DFT results

We ran PW91 on a (11-20)-oriented surface of trigonal Zn2SeTe in P3m1, No. 156 (t_film = 6.2 Å) and found that its electron affinity χ is 3.42 eV.
We ran r2SCAN+rVV10 on a two-dimensional (2D) nanosheet of monoclinic Sb4Se3S3 in P2/m, No. 10 (1 monolayer) and found that its electron affinity χ is 4.94 eV.